Computed values

F6 O1 Si2 in #12; r2SCAN+D4; E_f: -3.34 eV/atom
KNbSe2 in P63/mmc; HSE06; calculated E_g (direct): 1.42 eV
double perovskite NaBa2IO6; PBE; net magnetic moment μ: 0.00 Bohr magnetons per atom
Fe1 H8 Mg2 Sr1 in #164, spin polarisation off; r²SCAN; E_f: -0.43 eV/atom
Au1 Nb1 Zn1 in #194; r²SCAN; ρ: 12.12 g cm⁻³; ΔE vs. competing phases: 66 meV per atom; cohesion energy: 3.90 eV/atom; density of states at the Fermi energy: 0.62 per eV per atom
Rb2C2 in P-62m; r²SCAN; volume per atom: 27.4 A^3/atom
LaNiZn in P-62m; r²SCAN; bulk elastic modulus: 74 GPa
Ag1 Lu1 S2 in #166; PBE; net magnetic moment μ: 0.00 Bohr magnetons per atom
As4 Ce2 Zn1 in #115; PBE; maximum local magnetic moment: 0.53 μB; magnetic polarization J: 0.00 T; absolute value of the spin polarization at E_F: 0.0 %; energy gain of the FM state over the most stable alternative spin configuration: -2 meV per magnetic atom
Au1 Na2 Tl1 in #63, spin polarisation off; r²SCAN; ρ: 7.45 g cm⁻³; cohesion energy: 2.12 eV/atom; density of states at the Fermi energy: 0.40 per eV per atom
Co3 Ni1 Y2 in #15; r²SCAN; maximum local magnetic moment: 1.65 μB; magnetic polarization J: 0.40 T; absolute value of the spin polarization at E_F: 37 %; energy gain of the FM state over the most stable alternative spin configuration: 29 meV per magnetic atom
In2 Rh1 Ru1 in #225, spin polarisation off; r²SCAN; ρ: 10.99 g cm⁻³; cohesion energy: 4.42 eV/atom; density of states at the Fermi energy: 0.31 per eV per atom
monoclinic SrAl2O4; PBE0; E_f: -3.19 eV/atom; vs experimental value: formation enthalpy = -2340.5 kJ/mol (298 K)
Ag1 Br3 Cs1 in #12; r²SCAN; net magnetic moment μ: 0.00 Bohr magnetons per atom
Pb7 S10 Tl2 in #164; r²SCAN; E_f: -0.53 eV/atom
Cs2Pb2O3 in R-3m, gap: HSE06, wavelength: 589, thickness: 500; r2SCAN+rVV10; calculated Kane parameter E_p for the transition across the lowest direct bandgap: 3.13 eV
Ir3 W1 in #221; PBE; bulk elastic modulus: 349 GPa
Al3 Zr5 in #140; PBE; calculated band-gap energy: 0.00 eV
Al2 Se3 in #62; HSE06; calculated E_g (direct): 2.28 eV; vs experimental value: Al2 Se3 (wurtzite, P63mc): band gap = 3.1 eV (298 K)
Bi1 Te1 U1 in #129; r2SCAN+rVV10; E_f: -0.81 eV/atom
Co1 Cr3 O6 in #148, transition: Néel; r2SCAN+U fit to orders; Weiss constant from a fit to ordered spin states: -160 K; magnon bandwidth W from a fit to the energies of magnetic configurations: 55 meV; magnon velocity v_m by energy-mapping analysis: 12.4 km s⁻¹
F4 Mg1 Na2 in #139; r2SCAN0; volume per atom: 12.1 A^3/atom
Ga2 In6 O8 Pt1 in #225; PBE; E_f: -1.43 eV/atom
PuVO4 in I41/a; r2SCAN+U; volume per atom: 12.6 A^3/atom